DFT results

[r²SCAN] BiNi₂SbAs₂ in P2₁, No. 4: mean distance from the Ni site to its 6 nearest neighbours = 2.519 Å
[r²SCAN] NiPtBa₄ in C2/m, No. 12: mean distance from the Ni site to its 6 nearest neighbours = 3.098 Å
[GGA-PBEsol] PdNiFe₂Te₈ in C2/m, No. 12: mean distance from the Ni site to its 6 nearest neighbours = 2.576 Å
[r²SCAN] Ba4NiAu in C2/m: mean distance from the Ni site to its 6 nearest neighbours = 3.111 Å